First-principles data

- InSbTe3 [Pnma, no. 62], nanosheet, 2-layer: BEEF-vdW harmonic mean of the directional hole effective masses 0.365 m₀
- BiAs3Se6 [P21/m]: r²SCAN harmonic mean of the directional hole effective masses 0.524 m₀
- PbCdBr2I2 [C2/m], sheet, 1 layer: N12 (remark: doubtful) harmonic mean of the directional hole effective masses 0.917 m₀
- Rb2ZnAsH [P21/m, no. 11]: GGA-PBEsol (remark: doubtful) harmonic mean of the directional hole effective masses 1.903 m₀